bare TiN(100) surface, surface Ti atom (bonded to 5 N, and to N of the adsorbate; 0.2 Å above the adsorbate-free surface's top heavy atom) beside the adsorbed product of the step Hf(NEtMe)4 → Hf(NEtMe)3* + NEtMe*, coverage 0.86 per nm² by r2SCAN on r2SCAN+rVV10 geometries (remark: the product may have lower forms) => ground-state Bader charge of Ti 1.96 e, atoms-in-molecules (AIM) charge on Ti with the core vacancy present and its charge counted 1.58 e